vacant N site near the interface of SiO₂ on both polar faces of Al₀.₂₅Ga₀.₇₅N, 3.9 Å into the Al0.25Ga0.75N from interface 1, the metal face, (0001), of Al0.25Ga0.75N against SiO2, total charge +1, reaction: the N vacancy + H2 → 2 H on its cations / HISS (remark: one path at one site in one model; the H2 is bound to the site; an end point may not be fully relaxed; the climb out of an intermediate well exceeds this barrier; more than one step, with one saddle converged; not checked against measurements) / forward activation energy: 0.05 eV
V_O near the a-Al₂O₃/1L-WSe₂ interface, 3.2 Å into the amorphous Al2O3 from interface 1, total charge +1, reaction: H in the O vacancy → the vacancy + H on a nearby anion / HSE06+D3(BJ) (remark: one path at one site in one model; an end point may not be fully relaxed; may include a change elsewhere in the stack; a higher saddle may be missing; not checked against measurements) / forward activation energy: 2.83 eV
near-interface V_O, SiO₂ on Si-strained Si₀.₅Ge₀.₅(001), 0.9 Å into the Si0.5Ge0.5 from interface 1, total charge 0, reaction: Si-Si + H2O → Si-OH + H-Si / hybrid DFT (HSE06) (remark: one path at one site in one model; the bonds that change differ from those named; the reactants have a lower arrangement; not checked against measurements) / forward activation energy: 0.30 eV / ΔE = E_final − E_initial: -1.14 eV
a regular Si-O bond near the interface of HfO2/SiO2 on Si0.75Ge0.25(001) strained to Si, 1.7 Å into the amorphous SiO2 from interface 1, the upper (001) face of Si0.75Ge0.25 against SiO2, total charge 0, reaction: among the atoms of Si-O + H2, a step that breaks Hf-H and H-H and forms O-H and Si-H / RPBE (remark: one path at one site in one model; a more direct path may be much lower; not checked against measurements) / forward activation energy: 2.89 eV / energy of the transition state relative to the final state: 0.88 eV
a regular Si-O bond near the interface of orthorhombic HfO2(100) on amorphous SiO2, 0.6 Å into the amorphous SiO2 from interface 1, total charge 0, reaction: Si-O + H2 → Si-H + H-O / r²SCAN+rVV10 (remark: one path at one site in one model; may include a change elsewhere in the stack; not checked against measurements) / forward activation energy: 2.85 eV / energy of the transition state relative to the final state: 0.56 eV / ΔE = E_final − E_initial: 2.29 eV
vacant oxygen site near the boundary between (001)-oriented SnO and its amorphous Al₂O₃ overlayer, 2.7 Å into the SnO from interface 1, total charge 0, reaction: the O vacancy + H2 → 2 H on its cations / r²SCAN+rVV10 (remark: one path at one site in one model; not checked against measurements) / forward activation energy: 1.06 eV / energy of the transition state relative to the final state: 0.93 eV / ΔE = E_final − E_initial: 0.14 eV
gallium dangling bond back-bonded to three nitrogen atoms near the interface of SiO₂ on polar GaN faces, 0.7 Å into the GaN from interface 1, the Ga face, (0001), of GaN against SiO2, total charge 0, reaction: among the atoms of Ga-H + HF, a step that breaks Ga-O and F-H and forms Ga-F and H-H / DFT (r2SCAN) (remark: one path at one site in one model; a more direct path may be much lower; the H2 is bound to the site; an end point may not be fully relaxed; the top is that of the reactants' approach, before the bond breaks; the climb out of an intermediate well exceeds this barrier; more than one step, with one saddle converged; not checked against measurements) / forward activation energy: 0.29 eV
near-interface regular Si-Si bond in Si₄O₅N₂ on Si(001), 1.0 Å into the Si from interface 1, total charge 0, reaction: Si-Si + H2S → Si-SH + H-Si / HISS (remark: one path at one site in one model; not checked against measurements) / forward activation energy: 1.91 eV / energy of the transition state relative to the final state: 1.21 eV / ΔE = E_final − E_initial: 0.70 eV
As dangling bond backed by two Ga and one As, near the Al₂O₃/As-terminated GaAs(001) interface, 1.2 Å into the GaAs from interface 1, the upper As-terminated (001) face of GaAs against Al2O3, total charge 0, reaction: As-H → bare As + H on a nearby anion / DFT (r2SCAN) (remark: one path at one site in one model; not checked against measurements) / forward activation energy: 1.54 eV / energy of the transition state relative to the final state: 1.07 eV / ΔE = E_final − E_initial: 0.47 eV
near-interface Si dangling bond with three Si back-bonds at HfO₂/Si(001), 0.7 Å into the Si from interface 2, the lower (001) face of Si against HfO2, total charge -1, reaction: Si-H → H in one of that atom's back bonds / DFT (r2SCAN) (remark: one path at one site in one model; a carrier stays in the bands, so the reacting atoms have another charge; the same calculation in HSE06 missed its lab check) / forward activation energy: 1.42 eV / energy of the transition state relative to the final state: 0.55 eV / ΔE = E_final − E_initial: 0.87 eV
oxygen vacancy close to the Si(001)–SiO₂ interface in structural model 2, 1.4 Å into the Si from interface 1, total charge 0, reaction: Si-Si + HCl → Si-Cl + H-Si / RPBE (remark: one path at one site in one model; may include a change elsewhere in the stack; not checked against measurements) / forward activation energy: 1.50 eV / energy of the transition state relative to the final state: 1.30 eV / ΔE = E_final − E_initial: 0.20 eV
an O vacancy near the interface of amorphous HfO2 on monolayer WSe2, 1.5 Å into the amorphous HfO2 from interface 2, total charge +1, reaction: H in the O vacancy → the vacancy + H on a nearby anion / r²SCAN+rVV10 (remark: one path at one site in one model; may include a change elsewhere in the stack; not checked against measurements) / forward activation energy: 2.25 eV / energy of the transition state relative to the final state: 0.49 eV / ΔE = E_final − E_initial: 1.76 eV